| crystal | space group | system | theory | remark | result |
|---|---|---|---|---|---|
| Ag2TeS3 | Cc | nitrogen-for-sulfur substitution (NS), 4a site at x = 0.23, y = 0.23, z = 0.1, growth conditions giving the lowest defect formation energy | r²SCAN with HSE06 band edges | further charges may be stable | formation energy with the Fermi level at midgap 3.39 eV |
| LaSeF (lanthanum fluoride selenide) | P63/mmc | (10-10)-oriented surface, terminated by F (out of LaF) over La (out of LaF) and 2 Se | DFT-r2SCAN | - | E_surf 0.61 J m-2 |